isotropic Eliashberg theory in r²SCAN gives L12 ScAl3 (space group Pm-3m, no. 221) an isotropic Eliashberg Tc of 0.0 K.
isotropic Eliashberg theory in r²SCAN gives cubic ZrAl3 (spin-orbit: if heavy) an isotropic Eliashberg Tc of 0.5 K.
isotropic Eliashberg theory in r²SCAN predicts that Y5ZnS4 (space group I4/m, no. 87) has an isotropic Eliashberg Tc of 0.0 K.
isotropic Eliashberg theory in PBEsol predicts that Nb4InC2 (space group Cmcm, no. 63) has an isotropic Eliashberg Tc of 1.8 K.